Calculated properties

Calculations on a tin substitutional on aluminum (SnAl) in Ta5AlSi2 in Fmmm (1 in 4) with r²SCAN yield a density of states within about 0.4 eV of the Fermi level of 0.273 states/eV per atom.

Calculations on a neutral Pt interstitial in Y3Pt12Ga in P4/mmm (32-atom cell) with r2SCAN+D3(BJ)-ATM yield a density of states within about 0.4 eV of the Fermi level of 0.539 states/eV per atom.

Calculations on an iron substitutional on platinum (FePt) (site 1 of 3) in Pt5Ag3 in Cm (1 in 20) with r²SCAN yield a density of states within about 0.4 eV of the Fermi level of 0.680 states/eV per atom, a spin polarisation near the Fermi level of -4.74 %, a net spin moment of the cell of 4.172 μB and a largest spin moment on one atom of 3.541 μB.

Calculations on the (001) surface of TaIr in Pmma (4.8 Å film) with HSE12s yield a density of states within about 0.4 eV of the Fermi level of 0.569 states/eV per atom.